Simulation summary

| formula | case | functional | remark | molar reaction entropy ΔrS at T = 298 K and p = 1 bar [J/(mol K)] | ZPE contribution to the enthalpy of reaction [kJ/mol] |
|---|---|---|---|---|---|
| abstraction SiH₂Cl₂(g) + NH₂(g) → SiHCl₂(g) + NH₃(g) | - | ωB97X-D3(BJ) | - | 7.5 | 15.0 |
| gas-phase reaction Si(CH3)3(OCH3) + Si(OCH3)(OSiH3)3 → Si(CH3)3(OSi(OSiH3)3) + CH3OCH3 | second reactant: a molecular model of a methoxy group; surface modeled: silica | ωB97X-D3(BJ) | - | -43.5 | 1.8 |
| gas-phase protolysis Pt(MeCp)(CH3)3 + HI → Pt(MeCp)(CH3)2I + CH4 | - | ωB97X-D3(BJ) | - | -21.7 | 10.8 |
| gas-phase oxidative addition CoCp(CO) + SiH4 → CoH(SiH3)Cp(CO) | - | ωB97X-D3(BJ) | - | -161.2 | 12.6 |
| the gas-phase addition MoOCl4 + HCl → Mo(OH)Cl5 | - | ωB97X-D3(BJ) | - | -133.4 | 12.1 |
| gas-phase reaction Hf(CH3)2Cp2 + Si(NH2)4 → Hf(NHSi(NH2)3)(CH3)Cp2 + CH4 | second reactant: a molecular model of an amino group; surface modeled: silicon nitride | ωB97X-D3(BJ) | - | -39.5 | 0.9 |
| silyl-transfer reaction RhCl(CO)₂ + SiH₄ → Rh(SiH₃)(CO)₂ + HCl in the gas phase | - | ωB97X-D3(BJ) | - | 5.3 | -2.9 |
| gas-phase reaction Mo(MeCp)(CO)2(NO) + Si(NH2)4 → Mo(NH2)(CO)2(NO) + Si(NH2)3(cyclo[C(CH3)CHCHCHCH]) | second reactant: a molecular model of an amino group; surface modeled: silicon nitride | ωB97X-D3(BJ) | - | 45.9 | -8.4 |
| the gas-phase silylation SiH2Cl2 + SiH2Cl2 → SiH2ClSiHCl2 + HCl | - | ωB97X-D3(BJ) | - | -2.9 | -7.0 |
| gas-phase silylation Al(CH3CH(CH3)O)(CH3)2 + Si2H6 → Al(CH3CH(CH3)O)(SiH3)(CH3) + SiH3CH3 | - | ωB97X-D3(BJ) | - | -13.3 | 4.1 |
| gas-phase abstraction Co(tmeda)Cl2 + H → Co(CH3N(CH3)CH2CHN(CH3)CH3)Cl2 + H2 | tmeda: tetramethylethylenediamine | ωB97X-D3(BJ) | spin-contaminated | 34.5 | -9.9 |
| gas-phase insertion Al(CH3CH(CH3)O)(CH3)2 + SiH2 → Al(CH3CH(CH3)O)(SiH2CH3)(CH3) | - | ωB97X-D3(BJ) | - | -168.8 | 18.8 |
| gas-phase reaction Al(CH3CH(CH3)O)(CH3)2 + cyclo[OSiH2OSiH2OSiH2] → Al(OSiH2OSiH2OSiH2CH3)(CH3CH(CH3)O)(CH3) | second reactant: a molecular model of a siloxane ring of three Si; surface modeled: silica | ωB97X-D3(BJ) | the new group bends back onto the metal, which a surface may not allow | -194.2 | 7.7 |
| gas-phase ligand exchange between WBr₅ and BH₃ to form WHBr₄ and BH₂Br | - | ωB97X-D3(BJ) | - | 24.9 | 4.3 |
| gas-phase ligand exchange between Nb(CH₃O)₅ and BH₃ to form NbH(CH₃O)₄ and BH₂OCH₃ | - | ωB97X-D3(BJ) | - | 20.3 | 7.7 |
| gas-phase reaction Mo(MeCp)(CO)(NO) + Si(OH)2(OSiH3)2 → MoH(OSi(OH)(OSiH3)2)(MeCp)(CO)(NO) | second reactant: a molecular model of a geminal silanol; surface modeled: silica | ωB97X-D3(BJ) | - | -217.4 | -0.1 |
| insertion reaction B(CH₃)₃ + SiH₂ → CH₃B(CH₃)SiH₂CH₃ in the gas phase | - | ωB97X-D3(BJ) | - | -140.1 | 15.1 |
| insertion reaction MoO₂F₂ + SiH₂ → MoO₂(SiH₂F)F in the gas phase | - | ωB97X-D3(BJ) | a species has a lower, rearranged form | -135.9 | 15.7 |
| gas-phase protolysis Pt(MeCp)(CH3)3 + HCOOH → Pt(HCOO)(CH3)3 + MeCpH | MeCpH: 1-methylcyclopentadiene | ωB97X-D3(BJ) | - | 7.4 | -1.8 |
| gas-phase reaction HfCpCl3 + Si(OH)(CH3)(OSiH3)2 → Hf(OSi(CH3)(OSiH3)2)Cl3 + CpH | second reactant: a molecular model of a silanol beside a methyl; surface modeled: a low-k organosilicate | ωB97X-D3(BJ) | - | -30.4 | -0.9 |
| gas-phase protolysis SiH3N(CH3)2 + N2H4 → SiH2(N(CH3)2)(NHNH2) + H2 | - | ωB97X-D3(BJ) | - | -40.7 | -18.7 |
| gas-phase abstraction Ru(C2H5)Cp(CO)2 + OH → Ru(CH3CH)Cp(CO)2 + H2O | - | ωB97X-D3(BJ) | - | 19.1 | -4.3 |
| gas-phase reaction of NiCl₂ with NH₃ giving the oxidative-addition product NiH(NH₂)Cl₂ | - | ωB97X-D3(BJ) (ωB97X-V for some structures) | spin-contaminated; a species has a lower, rearranged form | -130.0 | -5.7 |
| gas-phase ligand exchange between WCl₆ and AlI₃ to form WCl₅I and AlClI₂ | - | ωB97X-D3(BJ) | - | 26.7 | -0.6 |
| the gas-phase insertion HfF4 + SiCl2 → Hf(SiCl2F)F3 | - | ωB97X-D3(BJ) | - | -145.9 | 6.1 |
| silyl-transfer reaction SnCl₄ + SiH₄ → Sn(SiH₃)Cl₃ + HCl in the gas phase | - | ωB97X-D3(BJ) | - | 21.1 | -2.3 |
| gas-phase reaction SiCl(CH3)3 + Si(O)(OSiH3)3 → SiCl(CH2)(CH3)2 + Si(OH)(OSiH3)3 | second reactant: a molecular model of a non-bridging oxygen, which is an Si-O radical; surface modeled: silica | ωB97X-D3(BJ) | - | 8.4 | -4.7 |
| gas-phase reaction Hf(CH3O)3Cp + Si(NH2)4 → Hf(CH3O)3(NH2) + Si(NH2)3(cyclo[CHCHCHCHCH]) | second reactant: a molecular model of an amino group; surface modeled: silicon nitride | ωB97X-D3(BJ) | - | 53.1 | -10.2 |
| gas-phase ligand exchange ScCp3 + Al(CH3)3 → Sc(CH3)Cp2 + Al(CH3)2Cp | - | ωB97X-D3(BJ) | - | 43.7 | -3.9 |
| gas-phase reaction RuO4 + Si(OH)(NH2)3 → RuO3(OSi(NH2)3)(OH) | second reactant: a molecular model of a silanol on nitride; surface modeled: silicon nitride | ωB97X-D3(BJ) | a species has a lower, rearranged form | -167.2 | 7.2 |
| the gas-phase insertion MoO2Cl2 + SiH2 → MoO2(SiH2Cl)Cl | - | ωB97X-D3(BJ) | a species has a lower, rearranged form | -139.3 | 15.2 |
| oxidative addition (OA) of gaseous HI to gaseous Rh(acac)(CO) giving gaseous RhH(acac)I(CO) | acac: acetylacetonate | ωB97X-D3(BJ) | - | -147.5 | 10.5 |